aqueous [Cu(NH₃)(H₂O)₄]²⁺ ion, square pyramidal, doublet by ωB97M-V/SMD//B3LYP-D4 with no outer waters → Wiberg bond order of the Cu–NH3 bond 0.30, lowest Wiberg index between copper and an aqua ligand 0.08, largest Wiberg index between copper and any aqua ligand 0.17